First-principles data

triclinic Mo1 O13 V4 (space group P1) by DFT (r2SCAN) -> high-frequency dielectric constant 5.14, lowest optical phonon frequency 58 1/cm, wavenumber of the highest vibrational mode at the Brillouin zone center with TO–LO splitting 1092 1/cm, maximum principal-axis Born charge Z* for V 9.22 e, maximum principal refractive index n_max 2.43